Calculations on A15 V3Ni ([111] axis strained uniaxially by -3%) with r²SCAN yield an atomic volume of 12 Å3/atom.
Calculations on Y3Sc3Al2N8 [R3m] with r²SCAN yield a hole effective mass mh* harmonically averaged over directions of 0.450 m_0.
Calculations on NbCuCo [P63/mmc] with r2SCAN+rVV10 yield a DOS within ~0.2 eV of EF of 0.671 states/eV per atom.
Calculations on Sc2Y2GaN5 [R-3m] (with the lattice vectors of Sc2In2GaN5) with PBEsol0 yield a bulk elastic modulus of 273 GPa.